{"formula": "(10-10) hexagonal Al5V surface", "sg": "P6_322, #182", "case": "d_slab = 8.4 Å", "xc": "r2SCAN", "net moment [μB/atom]": 0.30}
{"formula": "(110) cubic AlAgBaH6 surface", "sg": "F-43m, #216", "case": "d_slab = 8.1 Å", "xc": "PBEsol", "calculated band gap [eV]": 1.00}
{"formula": "TiMo2", "sg": "P-3m1", "xc": "PET-MAD-S 1.6 (machine-learned potential)", "volume [Å³/atom]": 15.8}
{"formula": "FeCo2Ni", "sg": "P4mm", "xc": "PBEsol", "remark": "without LO-TO splitting", "top optical phonon [cm-1]": 299}